Calculated properties

InAlBi2 [R3m] by TPSS → density of states N(E) averaged over approximately EF ± 0.2 eV 0.051 states/eV per atom
RuGe (ruthenium germanide) [R-3m] by TM → density of states N(E) averaged over approximately EF ± 0.2 eV 1.236 states/eV per atom, average band velocity magnitude at EF 2.751 10⁵ m/s
intermetallic W2Nb [Cmcm], (100)-plane biaxial strain: +1.2% by DFT (LDA) → density of states N(E) averaged over approximately EF ± 0.2 eV 0.419 states/eV per atom, strain energy 7.430 meV per atom, mean in-plane normal stress in the tension-positive convention 6.235 GPa
YCdSi (yttrium cadmium silicide) [P-62m] by DFT-PBEsol → density of states N(E) averaged over approximately EF ± 0.2 eV 0.780 states/eV per atom
ZnTlF6 (zinc thallium fluoride) [P-1], in the unit cell of HgTlF6 by HSE06+D3(BJ) → density of states N(E) averaged over approximately EF ± 0.2 eV 0.415 states/eV per atom
bcc tantalum metal by DFT-HSE06 → density of states N(E) averaged over approximately EF ± 0.2 eV 1.059 states/eV per atom, average band velocity magnitude at EF 7.140 10⁵ m/s
Heusler TiCu2Al, (110)-plane biaxial strain: -1% by HISS → density of states N(E) averaged over approximately EF ± 0.2 eV 0.312 states/eV per atom, average band velocity magnitude at EF 6.916 10⁵ m/s, strain energy 2.554 meV per atom, mean in-plane normal stress in the tension-positive convention -3.111 GPa
intermetallic ZrRh2Li [P4/mmm] by DFT-PBEsol → density of states N(E) averaged over approximately EF ± 0.2 eV 0.440 states/eV per atom, average band velocity magnitude at EF 5.101 10⁵ m/s, arithmetic mean of the Voigt and Reuss shear moduli 63.38 GPa, isotropic Young's modulus in the Voigt–Reuss–Hill (VRH) scheme 167.4 GPa, second-order elastic constant C11 216.2 GPa, second-order elastic constant C12 106.1 GPa
intermetallic NbAuAl2 [P4/mmm], (100)-plane biaxial strain: -1% by DFT-HSE06 → density of states N(E) averaged over approximately EF ± 0.2 eV 0.226 states/eV per atom, average band velocity magnitude at EF 6.602 10⁵ m/s, strain energy 2.568 meV per atom, mean in-plane normal stress in the tension-positive convention -2.647 GPa
W3VC2Si2 [P3m1], in the unit cell of W3TiC2Si2 by PBEsol+SOC → density of states N(E) averaged over approximately EF ± 0.2 eV 0.589 states/eV per atom
intermetallic VNb2Mo5 [I4/mmm] by DFT-PBEsol → density of states N(E) averaged over approximately EF ± 0.2 eV 0.516 states/eV per atom, arithmetic mean of the Voigt and Reuss shear moduli 99.45 GPa, isotropic Young's modulus in the Voigt–Reuss–Hill (VRH) scheme 263.1 GPa, second-order elastic constant C11 439.3 GPa, second-order elastic constant C12 151.3 GPa, second-order elastic constant C13 152.7 GPa
intermetallic YNi3Zn2 [Cmmm] by DFT-r2SCAN → density of states N(E) averaged over approximately EF ± 0.2 eV 0.645 states/eV per atom, direction-averaged Drude plasma frequency 4.380 eV, orientationally averaged ρλ figure of merit 10.75 10⁻¹⁶ Ω m²
intermetallic HfAuAg2 [I4/mmm] by HISS → density of states N(E) averaged over approximately EF ± 0.2 eV 0.399 states/eV per atom, average band velocity magnitude at EF 5.823 10⁵ m/s
SnTe2 [R-3m] by r²SCAN+D3(BJ) → density of states N(E) averaged over approximately EF ± 0.2 eV 0.345 states/eV per atom
intermetallic AgCu8 [I4/mmm], +2.4% biaxial strain parallel to (001), zero out-of-plane strain by DFT-HSE06 (remark: doubtful: the k-mesh, or the interpolation on it, may be too coarse) → density of states N(E) averaged over approximately EF ± 0.2 eV 0.243 states/eV per atom
Ti3Si (titanium silicide) [Pmmn] by DFT-r2SCAN → density of states N(E) averaged over approximately EF ± 0.2 eV 0.682 states/eV per atom
intermetallic ZrIrPtZn [I-4m2] by DFT-PBEsol → density of states N(E) averaged over approximately EF ± 0.2 eV 0.318 states/eV per atom, average band velocity magnitude at EF 7.263 10⁵ m/s, arithmetic mean of the Voigt and Reuss shear moduli 76.58 GPa, isotropic Young's modulus in the Voigt–Reuss–Hill (VRH) scheme 205.1 GPa, second-order elastic constant C11 261.5 GPa, second-order elastic constant C12 183.0 GPa
intermetallic V3Mo5 [P4/mmm] by DFT-PBEsol (remark: doubtful: the average over energy may be far from the value at the Fermi level itself, and can even change the other way) → density of states N(E) averaged over approximately EF ± 0.2 eV 0.564 states/eV per atom
intermetallic MnCo2Pb3 [Cmmm] by DFT-HSE06 → density of states N(E) averaged over approximately EF ± 0.2 eV 0.280 states/eV per atom, DOS spin polarization near EF 18.42 %, largest atomic spin magnetic moment 4.236 Bohr magnetons
intermetallic Zr6WPt [I4/mmm], at 1.5 gigapascals by DFT-HSE06 → density of states N(E) averaged over approximately EF ± 0.2 eV 0.770 states/eV per atom
TiCoAgCu [P4mm], at 2 GPa by OFR2 → density of states N(E) averaged over approximately EF ± 0.2 eV 0.893 states/eV per atom, average band velocity magnitude at EF 2.260 10⁵ m/s
Nb4AsP3 [Pmm2], -3% biaxial strain in the (001) plane by DFT-PBEsol → density of states N(E) averaged over approximately EF ± 0.2 eV 0.208 states/eV per atom, strain energy 34.56 meV per atom, mean in-plane normal stress in the tension-positive convention -11.47 GPa
Hf2V2N3 (hafnium vanadium nitride) [I4/mmm] by DFT-r2SCAN → density of states N(E) averaged over approximately EF ± 0.2 eV 0.509 states/eV per atom
L12 TiPd3 by HSEsol → density of states N(E) averaged over approximately EF ± 0.2 eV 0.281 states/eV per atom, average band velocity magnitude at EF 3.283 10⁵ m/s
intermetallic Zr6PtIn [Pm-3] by DFT-HSE06 → density of states N(E) averaged over approximately EF ± 0.2 eV 0.862 states/eV per atom, arithmetic mean of the Voigt and Reuss shear moduli 49.45 GPa, isotropic Young's modulus in the Voigt–Reuss–Hill (VRH) scheme 129.8 GPa, second-order elastic constant C11 215.7 GPa, second-order elastic constant C12 65.18 GPa, second-order elastic constant C44 37.11 GPa
copper(II) oxide [P42/mmc], in the unit cell of AgO by DFT (LDA) → density of states N(E) averaged over approximately EF ± 0.2 eV 0.608 states/eV per atom, average band velocity magnitude at EF 2.782 10⁵ m/s
intermetallic CrCo5 [P4/mmm] by AM05 → density of states N(E) averaged over approximately EF ± 0.2 eV 1.333 states/eV per atom, DOS spin polarization near EF -44.62 %, largest atomic spin magnetic moment 1.653 Bohr magnetons
ReRhCoSi [F-43m], on the lattice of MnRhCoSi by DFT-PBEsol → density of states N(E) averaged over approximately EF ± 0.2 eV 1.325 states/eV per atom, average band velocity magnitude at EF 2.277 10⁵ m/s, DOS spin polarization near EF -38.51 %, largest atomic spin magnetic moment 0.940 Bohr magnetons
intermetallic GdPd2In [Fm-3m], +2% biaxial strain parallel to (001), zero out-of-plane strain by WC → density of states N(E) averaged over approximately EF ± 0.2 eV 0.582 states/eV per atom, average band velocity magnitude at EF 6.112 10⁵ m/s, DOS spin polarization near EF -1.87 %, largest atomic spin magnetic moment 6.986 Bohr magnetons
W2VSi2Ge [Cmmm], in the unit cell of Ti2VSi2Ge by DFT-HSE06 → density of states N(E) averaged over approximately EF ± 0.2 eV 0.501 states/eV per atom
W2MoGeC4 [P3m1], (11-20)-plane biaxial strain: -1% by DFT-HSE06 → density of states N(E) averaged over approximately EF ± 0.2 eV 0.321 states/eV per atom, strain energy 2.332 meV per atom, mean in-plane normal stress in the tension-positive convention -3.649 GPa
intermetallic Ti3ReNi2 [P4/mmm], ε_[100] = -3%, uniaxial by DFT-HSE06 → density of states N(E) averaged over approximately EF ± 0.2 eV 0.719 states/eV per atom, longitudinal stress in uniaxial tension (+) or compression (−) -8.552 GPa